Calculated properties

We ran HSE06@PBE on HfSiC2 (R3m) and found that its calculated minimum direct band gap is 2.126 eV.
We ran r²SCAN+D3(BJ) on Sc4CN3 (Pm-3m) and found that its mean atomic volume is 11.6 A^3/atom.